Calculated properties

When Zn2Sn3Ta2O13 (P2_1/c) is calculated with DFT (r2SCAN), the ΔHf is -2.24 eV/atom. When stannic sulfide (P-3c1) is calculated with r²SCAN+rVV10, the sliding barrier ΔE_slide is 0.28 meV Å⁻² and the sliding energy barrier (higher value if there are two interlayer gaps) is 0.28 meV Å⁻². When Sr2Nd2O5 (Cmcm) is calculated with DFT (r2SCAN) (remark: 4f levels left out), the calculated band gap is 3.43 eV. We ran DFT (r2SCAN) on sodium lanthanum disulfide (C2/m) and found that its density is 3.70 g/cm³, its ΔE vs. competing phases is 36 meV atom⁻¹ and its E_coh per atom is 4.82 eV/atom.